Computed values

| Crystal | Symmetry | Case | Method | Remark | Result |
|---|---|---|---|---|---|
| As1 Br1 Hg3 S4 | #186 | Tl dopant on a Hg site, on 1 of 12 sublattice sites | r2SCAN+D4 | doubtful | net spin magnetic moment per cell 0.333 Bohr magnetons; maximum local spin moment 0.077 Bohr magnetons |
| cristobalite-type GeO$_{2}$ | #92 | neutral missing Ge atom, 24-atom simulation cell | r²SCAN | - | net spin magnetic moment per cell 4 Bohr magnetons |
| ZrW2O8 | Pmn21 | neutral W-on-Zr antisite, 44-atom cell | PBEsol | - | net spin magnetic moment per cell 2 Bohr magnetons; maximum local spin moment 0.716 Bohr magnetons |
| In5NAs4 | Imm2 | Fe substituting for In (next to 2 N), 1 in 15 | HISS | - | net spin magnetic moment per cell 5.023 Bohr magnetons; maximum local spin moment 3.815 Bohr magnetons |
| Ca6 Ge1 O8 | #225 | neutral Li in an interstitial position, 30-atom simulation cell | r²SCAN | - | net spin magnetic moment per cell 1 Bohr magnetons; maximum local spin moment 0.182 Bohr magnetons |
| As3 In7 Sb4 | #160 | Sn dopant on a Sb site (site 4 of 4), Sn doping level: 8.33% | r²SCAN | doubtful | net spin magnetic moment per cell 0.332 Bohr magnetons; maximum local spin moment 0.041 Bohr magnetons |
| H$_{4}$CdCN$_{2}$OCl$_{2}$ | #2 | Te dopant on a Cl site (2-fold site), on 1 of 8 sublattice sites | rVV10 | - | net spin magnetic moment per cell 1 Bohr magnetons; maximum local spin moment 0.339 Bohr magnetons |
| B3 Co1 Fe1 Ni1 | #8 | neutral missing B atom (site 4 of 6), 36-atom simulation cell | PBEsol | doubtful | net spin magnetic moment per cell 3.442 Bohr magnetons |